Crystal  Case  Functional  Remark  Lower end of the estimated range of log10 of the Ru(0001) versus hydroxylated Si3N4 uptake-rate ratio at 150 °C  Lower end of the estimated range of log10 of the Ru(0001) versus hydroxylated Si3N4 uptake-rate ratio at 250 °C  Lower end of the estimated range of log10 of the Ru(0001) versus hydroxylated Si3N4 uptake-rate ratio at 350 °C  Upper bound on log₁₀(r_Ru(0001)/r_Si3N4) for hydroxylated Si3N4 at 150 °C  Upper bound on log₁₀(r_Ru(0001)/r_Si3N4) for hydroxylated Si3N4 at 250 °C  Upper bound on log₁₀(r_Ru(0001)/r_Si3N4) for hydroxylated Si3N4 at 350 °C
clean Ru(0001) slab versus a β-Si3N4(0001) slab with mixed termination (6.0 OH + 6.0 NH per nm²)  initial uptake of (benzene)(1,3-cyclohexadiene)ruthenium with no inhibitor, 10 Pa precursor partial pressure  transition-state theory on rev-vdW-DF2//r2SCAN+rVV10 (no better than guessing on published processes)  this method missed its lab check on sticking probabilities; first steps on ideal surfaces, not a film's selectivity; the limits are for a further step that takes 1 s or no time; the slab has a lower form; this approach missed its lab check on selectivity; uptake on Ru(0001) may be too high; uptake on hydroxylated Si3N4 may be too low  8.9  8.3  7.8  20.7  20.4  20.2